Simulation summary

PtNiGeSi (Pm, no. 6), biaxial ε_∥ = +1.5%, (001) plane by PET-OMat-S (machine-learned potential) → strain energy 4.268 meV atom⁻¹, direction-averaged in-plane stress σ_ip (positive for tension) 3.050 GPa
Hf₃Zr₃N₄O₆ (Cm, no. 8), +3% strain applied along the [010] axis by PET-MAD-S 1.6 (machine-learned potential) → strain energy 7.700 meV atom⁻¹, uniaxial stress (+ tensile, − compressive) 5.938 GPa
vanadium oxytrifluoride (VOF₃) (Pnc2, no. 30), biaxial ε_∥ = -0.75%, (100) plane by PBE+D3(BJ) → strain energy 0.539 meV atom⁻¹, direction-averaged in-plane stress σ_ip (positive for tension) -0.195 GPa
ordered GaP₀.₇₅Sb₀.₂₅ (Amm2, no. 38), +1.5% [100] uniaxial strain, lateral dimensions fixed by GFN1-xTB (tight binding) → strain energy 1.896 meV atom⁻¹, uniaxial stress (+ tensile, − compressive) 1.662 GPa
ordered Sn₀.₀₆₂₅Ge₀.₀₆₂₅Si₀.₈₇₅ (P4̄2m, no. 111), +3% strain applied along the [001] axis by PBEsol → strain energy 6.619 meV atom⁻¹, uniaxial stress (+ tensile, − compressive) 3.469 GPa
ordered TaAs₀.₅P₀.₅ (Imm2, no. 44), biaxial ε_∥ = +0.8%, (100) plane by PBEsol → strain energy 2.044 meV atom⁻¹, direction-averaged in-plane stress σ_ip (positive for tension) 2.573 GPa
Sc₂GaN₃ (P3̄m1, no. 164), -1.6% strain applied along the [112̄0] axis by PBEsol → strain energy 2.966 meV atom⁻¹, uniaxial stress (+ tensile, − compressive) -5.557 GPa
Ag5NiSn2 (Pm), +0.5% biaxial strain in the (100) plane by SevenNet-0 (machine-learned potential) → strain energy 0.140 meV atom⁻¹, direction-averaged in-plane stress σ_ip (positive for tension) 0.233 GPa
hafnium oxide (HfO₂) (Pca2₁, no. 29), biaxial ε_∥ = -3.6%, (001) plane by PBE → strain energy 44.91 meV atom⁻¹, direction-averaged in-plane stress σ_ip (positive for tension) -18.18 GPa
Pt₄Pd (C2/m, no. 12), +1% (001) biaxial strain, out-of-plane dimension fixed by MACE-MPA-0 (machine-learned potential) → strain energy 4.606 meV atom⁻¹, direction-averaged in-plane stress σ_ip (positive for tension) 4.607 GPa
WCu (R3̄m, no. 166), biaxial ε_∥ = -2.25%, (0001) plane by EAM (force field) → strain energy 16.20 meV atom⁻¹, direction-averaged in-plane stress σ_ip (positive for tension) -7.890 GPa
ordered In₀.₂Ga₀.₈N (R3m, no. 160), shear strain of +4.5% between the [112̄0] and [11̄00] directions by PET-OMAD-S (machine-learned potential) → strain energy 7.354 meV atom⁻¹, shear stress component 4.283 GPa
Fe₃NiB₄ (Imm2, no. 44), +2.4% (010) biaxial strain, out-of-plane dimension fixed by SevenNet-l3i5 (machine-learned potential) → strain energy 10.70 meV atom⁻¹, direction-averaged in-plane stress σ_ip (positive for tension) 8.594 GPa
zinc germanium nitride (ZnGeN₂) (P2₁/c, no. 14), biaxial ε_∥ = +1.5%, (001) plane by PBEsol → strain energy 4.211 meV atom⁻¹, direction-averaged in-plane stress σ_ip (positive for tension) 4.088 GPa
SnSi₂O₆ (C222, no. 21), biaxial ε_∥ = +0.8%, (001) plane by rigid-ion Morse (force field) → strain energy 0.635 meV atom⁻¹, direction-averaged in-plane stress σ_ip (positive for tension) 0.753 GPa
SnGeSb₄Te₈ (Cm, no. 8), biaxial ε_∥ = -1%, (100) plane by PET-OMAD-S+D3(BJ) (machine-learned potential) → strain energy 0.844 meV atom⁻¹, direction-averaged in-plane stress σ_ip (positive for tension) -0.475 GPa